compound & symmetry & system & functional & remark & result \\
\hline
HfNi$_4$Al$_3$ & R$\bar{3}$m, rhombohedral & lead substituting for aluminum (8-fold site), 1/12 substitution & DFT (PBEsol) & - & energy of substitution 2.54 eV \\
rhombohedral double perovskite Ba$_2$BiTaO$_6$ & - & magnesium substituting for bismuth, 1/4 substitution & DFT (r2SCAN) & doubtful & M$_{tot}$ per cell 0.407 μ_B; maximum site-projected spin moment 0.021 μ_B \\
Y$_2$Co$_2$Zn & Immm, orthorhombic & copper substituting for cobalt, 1/12 substitution & PET-OMat-S (machine-learned potential) & - & energy of substitution -0.02 eV \\
Ti$_2$Ni & Cmcm, orthorhombic & - & OFR2 & - & electronic density of states near the Fermi level (within about 0.4 eV) 1.033 states/eV per atom \\
Ga$_6$P$_2$AsSb$_3$ & P3m1, trigonal & neutral gallium vacancy (next to 3 As and 1 Sb), supercell of 36 atoms & hybrid DFT (HSE06) & doubtful & M$_{tot}$ per cell 1 μ_B \\
RuIr$_7$ & Fm$\bar{3}$m, cubic & neutral ruthenium-on-iridium antisite defect (next to 12 Ir), supercell of 32 atoms & DFT (PBEsol) & - & electronic density of states near the Fermi level (within about 0.4 eV) 0.938 states/eV per atom \\
Cs$_2$LiSb & Cmcm, orthorhombic & selenium substituting for antimony, 1/8 substitution & DFT (PBEsol) & - & calculated widest gap in the density of states around E$_F$ 0.807 eV; calculated HOMO-LUMO energy gap ΔE$_{HL}$ 0.000 eV \\
RbCrSe$_2$(11$\bar{2}$0) surface & R3m, rhombohedral & 5.7-Å-thick slab & DFT (PBEsol) & - & specific surface energy 0.47 J/m^2 \\
CaAuAs & P-6m2 & (11-20) surface, 10.8 Å film & hybrid DFT (HSE06) & doubtful: it includes the strain energy of another functional's geometry & specific surface energy 0.81 J/m^2 \\
ScHfPd$_4$Ga$_2$ & P$\bar{6}$m2, hexagonal & tungsten substituting for hafnium, 1/4 substitution & r2SCAN+SOC & doubtful: it includes the strain energy of another functional's geometry & energy of substitution 3.37 eV \\
Mn$_6$N & C2/m, monoclinic & neutral manganese-on-nitrogen antisite defect, supercell of 28 atoms & DFT (r2SCAN) & - & mean radial displacement of the defect's first coordination shell (positive outward) 0.094 Å; displacement d$_{max}$ of the most displaced host atom 0.892 Å \\
CaMgLa$_2$(110) surface & P4mm, tetragonal & 7.8-Å-thick slab & r2SCAN+SOC & - & E$_{vac}$ − E$_F$ 2.85 eV \\
CaPd$_4$Ga$_6$ & P$\bar{6}$m2, hexagonal & - & PET-OMat-S (machine-learned potential) & - & elastic stiffness coefficient c$_{44}$ 29.84 GPa; Voigt-Reuss-Hill Poisson ratio ν$_{VRH}$ 0.416 \\
MnB$_2$SnO$_6$ & R$\bar{3}$, rhombohedral & neutral tin vacancy, supercell of 40 atoms & r2SCAN+rVV10 & - & M$_{tot}$ per cell 16 μ_B; maximum site-projected spin moment 3.835 μ_B \\
Ti2MnPd9 & P4/mmm & - & DFT (r2SCAN) & - & length of lattice vector a 3.894 Å; unit-cell edge length c 11.72 Å \\
YAgSSe & P21 & (001) surface, 13.0 Å film & DFT (PBEsol) & - & specific surface energy 0.60 J/m^2 \\